Simulation summary

| formula | space group | theory | average volume per atom [Å3/atom] |
|---|---|---|---|
| cubic ordered Cd0.125Zn0.875Se | F-43m | HSE06 | 23.9 |